First-principles data

At the HSE level, a V_B center in hexagonal boron nitride (at the measured lattice, charge -1, spin 1, about D3h symmetry, nucleus: B with 3 N at 1.44 to 1.45 Å, 3.3 Å from the atom with the most spin, mean of 6 alike) (remark: in a test radical the isotropic part was over 25% off the all-electron value) shows a smallest-magnitude principal value of the ¹¹B hyperfine tensor of -0.31 MHz, a ¹¹B principal hyperfine component A2 (intermediate in magnitude) of -0.36 MHz, a ¹¹B principal hyperfine component Azz (largest in magnitude) of 0.74 MHz and a core-polarization contribution to the ¹¹B isotropic hyperfine coupling constant of -0.01 MHz.